Formula & Space group & Method & Result \\
\hline
monoclinic MgBe2F6 & #5 & HSE06 hybrid DFT & calculated smallest direct gap 9.66 eV; density 2.07 g/cm³ \\
CaMg3Te4 & Pmn21 & HSEsol & calculated smallest direct gap 3.19 eV; calculated band-gap energy (incl. SOC) 2.97 eV; density 3.66 g/cm³; E_hull (compound itself excluded from the hull) 83 meV atom⁻¹ \\
orthorhombic ScOI & #59 & HSE06 hybrid DFT & calculated smallest direct gap 3.37 eV \\
tetragonal BaMgO2 & #123 & r2SCAN+U & calculated smallest direct gap 0.92 eV \\
orthorhombic PbCuO2 & #74 & HSE06 hybrid DFT & calculated smallest direct gap 2.74 eV; density 8.78 g/cm³ \\
LiCu3HfS4 & P-43m & HSE06 hybrid DFT & calculated smallest direct gap 3.29 eV \\
tetragonal Ti(PO4)Cl & #129 & HSE06 hybrid DFT & calculated smallest direct gap 4.25 eV \\
orthorhombic PbSiO3 & #19 & HSE06 hybrid DFT & calculated smallest direct gap 4.80 eV \\
triclinic AgZnSi3P5 & #1 & HSEsol & calculated smallest direct gap 1.89 eV; density 3.64 g/cm³; E_hull (compound itself excluded from the hull) 11 meV atom⁻¹ \\
LiMnF4 & P21/c & HSE06 hybrid DFT & calculated smallest direct gap 4.45 eV \\
monoclinic Bi2TeO6 & #14 & HSE06 hybrid DFT & calculated smallest direct gap 3.05 eV \\
(NS2F2)(BF4) & Imm2 & HSE06 hybrid DFT & calculated smallest direct gap 3.50 eV \\
EuBi(BO3)2 & R-3 & r2SCAN+rVV10 & calculated smallest direct gap 0.20 eV \\
cubic Sr2NF & #227 & HSEsol & calculated smallest direct gap 2.49 eV; density 4.73 g/cm³; E_hull (compound itself excluded from the hull) -44 meV atom⁻¹ \\
tetragonal Li2FeI4 & #111 & r2SCAN+rVV10 & calculated smallest direct gap 0.96 eV \\
monoclinic CuCoF6 & #13 & r2SCAN+U & calculated smallest direct gap 1.70 eV \\